DFT results

formula	symmetry	theory	enthalpy of mixing ΔH_mix from the Cmc21 end members Ga3P2N and Ga3As2N [meV/atom]
As1 Ga6 N2 P3	No. 1	DFT (LDA)	2.522